{"compound": "a-InGaZnO4 (cooling rate 270 K/ps)", "system": "Zn atom (bonded to 4 O; 3.60 Å from the defect) at interstitial H (charge -1; as a hydroxyl; nearest metals Zn at 2.4 Å, Zn at 2.5 Å, In at 2.7 Å, In at 2.8 Å and Ga at 3.2 Å)", "method": "LAK on r2SCAN geometries", "remark": "such values missed their lab check; a learned potential made the glass; metals trap two of the electrons, and in HSE06 such forms are almost never as stable as charge +1", "⁶⁷Zn C_Q [MHz]": -30.1}
{"compound": "N2/α-quartz SiO2(0001) (bare, Si–O–Si-terminated)", "system": "coverage 0.70 per nm², intact", "method": "RPBE-D3//r2SCAN+rVV10", "remark": "not checked against measurements", "adsorption energy (negative if bound) [eV]": -0.13}